mBEEF run on PdAgSn2 [P-3m1], (10-10) facet, 10.8 Å film finished: work function = 4.4 eV